Simulation summary

1. Mg3MnTa2N6 (C2/m): HSE calculated least direct gap 0.97 eV
2. Tl5Nb2S4Br9 (Immm): r2SCAN+rVV10 shifted to the HSE06 gap refractive index at long wavelengths 2.34, electronic permittivity 5.47, refractive index at 589 nm 2.47, birefringence at long wavelengths 0.125, birefringence at 589 nm 0.173, onset of direct absorption at 1 per μm 3.09 eV
3. La2IrS (R-3m): r2SCAN+rVV10 unscreened plasma energy of free electrons 3.58 eV, least unscreened plasma energy over polarisations 3.50 eV, lowest plasmon 11.16 eV, sunlight absorbed by an opaque piece 62 %, daylight through a 10 nm film 38 %, width of hyperbolic range 0.00 eV
4. Sc2Ti2O5S2 (I4/mmm): r²SCAN gap slope with pressure -6.0 meV/GPa, calculated gap slope with log volume 0.93 eV, calculated least direct gap slope with log volume 0.93 eV, hydrostatic bulk modulus 156 GPa
5. Na3U2VSe6 (C2/m): r2SCAN shifted to the HSE06 gap calculated onset above band gap 0.24 eV, onset of direct absorption at 10 per μm 0.98 eV, direct absorption at 589 nm 6.8 per μm, efficiency of an ideal solar cell 0.5 μm thick by direct absorption 20.0 %
6. Ni5CuGe3 (P6_3/mcm): r²SCAN resistivity times mean free path along worst axis 13.2 ×10⁻¹⁶ Ω m²
7. Mn6O7F5 (Amm2): r2SCAN+U hole mass (along c) 1.3 m_e, hole mass (along b) 8.7 m_e, hole mass (along a) 44 m_e
8. SeBr3Cl (Pmn2_1): r2SCAN+rVV10 energy above hull 49 meV/atom, cohesive energy 1.89 eV/atom, density 3.72 g/cm³
9. MgCoZn2 (I4/mmm): r²SCAN magnetisation 0.23 T, spin polarisation at Fermi level -16 %
10. graftonite-type Mn3(PO4)2 (P21/c): r2SCAN+U bulk modulus 83 GPa
11. CaPb2I6 (R-3m): r2SCAN+rVV10 mean electron effective mass 0.42 electron masses
12. Rb3PdH5 (P4/mbm): r²SCAN electron mass (in the ab plane) 1.3 m_e, electron mass (along c) 1.3 m_e